| Crystal | Case | Method | Remark | Result |
|---|---|---|---|---|
| wurtzite GaN:Be (12.5% of cation sites) with compensating N vacancies (4.17% of N sites) | cell and ions relaxed to zero stress, one Ga42Be6N46 SQS cell, single ferroelectric domain | DFT-LDA | not checked against measurements | piezoelectric stress coefficient e33 0.77 C m⁻²; piezoelectric stress coefficient e31 -0.45 C m⁻²; piezoelectric stress coefficient e15 -0.29 C m⁻²; e31,f -0.64 C m⁻² |
| wurtzite polymorph of Al0.75Sc0.25N with As substituting for 2.08 of every 100 anions | cell and ions relaxed to zero stress, one Al36Sc12N47As SQS cell, single ferroelectric domain | DFT (PBEsol) | not checked against measurements | piezoelectric stress coefficient e33 2.27 C m⁻²; piezoelectric stress coefficient e31 -0.70 C m⁻²; piezoelectric stress coefficient e15 -0.27 C m⁻²; e31,f -1.92 C m⁻² |
| polar o-HfO2 co-doped with cation-site Y (6.25%) and anion-site F (3.12%) | 0 GPa, Hf30Y2O62F2 quasirandom supercell, single configuration, single domain, 1-axis on the long axis, 3-axis on the polarization vector as defined from cubic fluorite | r2SCAN meta-GGA | not checked against measurements | piezoelectric stress coefficient e33 -1.25 C m⁻²; piezoelectric stress coefficient e31 -1.77 C m⁻²; piezoelectric stress coefficient e32 -1.42 C m⁻²; piezoelectric stress coefficient e15 -0.30 C m⁻²; piezoelectric stress coefficient e24 0.60 C m⁻² |
| wurtzite GaN with Nd on 8.33% of the cation sites | stress-free, one quasi-random Ga44Nd4N48 cell, single domain | r2SCAN+rVV10 | not checked against measurements | piezoelectric stress coefficient e33 0.96 C m⁻²; piezoelectric stress coefficient e31 -0.48 C m⁻²; piezoelectric stress coefficient e15 -0.34 C m⁻²; e31,f -0.78 C m⁻² |